Computed values

compound	space group	theory	magnetization M [μB per atom]
AsO2F	Cc, #9	r²SCAN+rVV10	0.00
LiCu2Cd4Ga3S10	C2, #5	DFT (r2SCAN)	0.00
intermetallic Fe2Pd6Cu	P-31m, #162	DFT (r2SCAN)	0.92
Ca24IrSb7(BO3)8	P-3m1	r²SCANh	0.00
K(HNO3)2(NO3)	P1	r²SCAN+D3	0.00
Rh3GaSb	P-6m2	DFT (r2SCAN)	0.00
intermetallic Na2Cd	P63/mmc, #194	r²SCAN+rVV10	0.00
calcium indium iodide (CaInI3)	Pnma, #62	hybrid DFT (HSE06)	0.00